{"formula": "CaCl2", "sg": "Pa-3", "xc": "r2SCAN meta-GGA", "theoretical energy gap [eV]": 6.09, "experimental value": "CaCl2 (Pnnm): band gap = 10.5 eV (single crystal, XPS and quantum yield)"}
{"formula": "monoclinic Gd2V2O2Se3(20-1)", "sg": "C2/m, monoclinic", "xc": "r2SCAN meta-GGA", "surface energy per unit area [J/m2]": 0.82}
{"formula": "rhombohedral CaHf3N4", "sg": "R-3m, rhombohedral", "xc": "r2SCAN meta-GGA", "B0 [GPa]": 225}
{"formula": "rhombohedral CsZr12Sb8N8", "sg": "R-3m, rhombohedral", "xc": "r2SCAN meta-GGA", "theoretical density [g/cm^3]": 6.11, "formation energy with respect to competing phases [meV per atom]": 115, "cohesive energy [eV/atom]": 5.66, "D(EF) [per eV per atom]": 0.28}
{"formula": "TiTa35InSi17C18", "sg": "P3m1", "xc": "r2SCAN meta-GGA", "magnetization M [μ_B/atom]": 0.00}
{"formula": "Sr2Lu4Si9CN16", "sg": "Cm", "xc": "r2SCAN meta-GGA", "B0 [GPa]": 177}
{"formula": "tetragonal triiron boride(321)", "sg": "I-4, tetragonal", "xc": "r2SCAN meta-GGA", "surface energy per unit area [J/m2]": 2.60}
{"formula": "trigonal Ba3Nb2VO9", "sg": "P-3m1, trigonal", "xc": "r2SCAN meta-GGA", "maximum local moment m_max [Bohr magnetons]": 1.86, "net magnetization [T]": 0.00, "ferromagnetic stabilization energy relative to the lowest competing magnetic order [meV per magnetic atom]": -96}
{"formula": "trigonal Ca2NdN2Cl", "sg": "P-3m1, trigonal", "xc": "vdW-DF-cx", "remark": "4f moments left out", "magnetization M [μ_B/atom]": 0.00}
{"formula": "orthorhombic copper germanium selenide(010)", "xc": "r2SCAN meta-GGA", "work function [eV]": 4.79}
{"formula": "monoclinic GaSi3C3N", "sg": "Pm, monoclinic", "xc": "G0W0 with spin-orbit coupling", "theoretical energy gap [eV]": 3.94}
{"formula": "cubic GdCu3Al4O12", "sg": "Im-3, cubic", "xc": "r2SCAN+U", "shear modulus μ [GPa]": 151, "modulus of elasticity [GPa]": 371}
{"formula": "monoclinic Ba6Hf3S13", "sg": "P2, monoclinic", "xc": "r2SCAN+rVV10", "enthalpy of formation [eV/atom]": -2.14}
{"formula": "orthorhombic Li5Mg2Cd2ZnTe5Br5", "sg": "Pmm2, orthorhombic", "xc": "r2SCAN meta-GGA", "theoretical density [g/cm^3]": 3.95, "formation energy with respect to competing phases [meV per atom]": 35, "cohesive energy [eV/atom]": 2.86}
{"formula": "monoclinic Ta3V10S24", "sg": "Cm, monoclinic", "xc": "r2SCAN meta-GGA", "V/N [Å3/atom]": 18.8}
{"formula": "rhombohedral W2As4S7", "sg": "R3, rhombohedral", "xc": "r2SCAN+rVV10", "magnetization M [μ_B/atom]": 0.00}